HSE06 hybrid DFT predicts that the (B$_{Si}$–Mg$_{Si}$) defect complex in 4H-SiC (4H polytype, charge -1, spin 1, on the quasi-cubic site of Si and the quasi-cubic site of Si, about C1 symmetry, nucleus: B with 4 C at 1.67 to 1.78 Å, part of the defect, 1.67 Å from the atom with the most spin) (remark: the ground state is unsure; the sign means little, as η is near 1) has a ¹¹B nuclear quadrupole coupling eQV_zz/h of -0.46 MHz and a η$_{EFG}$ of 0.97. HSE06 hybrid DFT gives Mg$_{B}$ in h-BN (at the measured lattice, charge 0, spin 1/2, about C1 symmetry, nucleus: B with 3 N at 1.39 to 1.47 Å, 3.02 Å from the atom with the most spin) a ¹¹B nuclear quadrupole coupling eQV_zz/h of 3.76 MHz, a η$_{EFG}$ of 0.27, a ∫(ρ↑ − ρ↓) dV over the atom's Voronoi cell of -0.001 electrons, a l = 0 projected spin population in the atom's PAW sphere of -0.001 electrons and a spin-up minus spin-down p occupation in the atom's PAW sphere of -0.002 electrons. HSE06 hybrid DFT predicts that B on Ga's site next to interstitial Be in wurtzite GaN in P63mc (charge +1, spin 1/2, about Cs symmetry, nucleus: B with 3 N at 1.51 to 1.65 Å and 1 Be at 1.89 Å, part of the defect and with the most spin) (remark: this charge is never the stable one) has a ¹¹B nuclear quadrupole coupling eQV_zz/h of 1.09 MHz, a η$_{EFG}$ of 0.74, a ∫(ρ↑ − ρ↓) dV over the atom's Voronoi cell of 0.502 electrons, a l = 0 projected spin population in the atom's PAW sphere of 0.055 electrons and a spin-up minus spin-down p occupation in the atom's PAW sphere of 0.245 electrons.